the gas-phase reaction HfCp2Cl2 + cyclo[OSiH2OSiH2] → Hf(OSiH2OSiH2(cyclo[CHCHCHCHCH]))CpCl2, second reactant: a molecular model of a siloxane ring of two Si; surface modeled: silica
functional: ωB97X-D3(BJ)
d(Hf–C) of the broken bond in the product: 4.04 Å
MBO of the broken Hf–C bond in the product: 0.00
length of the newly formed Hf–O bond in the product: 1.93 Å
BO_Mayer(Hf–O) of the new bond in the product: 1.02
length of the newly formed Si–C bond in the product: 1.89 Å
BO_Mayer(Si–C) of the new bond in the product: 0.94